With RPBE, we obtain for Si at the Σ13 (510)[001] symmetric tilt grain boundary in fcc Al (Γ = 1/1.22 atoms/nm²) (remark: the same calculation in r2SCAN missed its lab check) an E_seg at the most favorable segregation site, relative to a substitutional site in bulk Al (negative if bound) of -0.34 eV.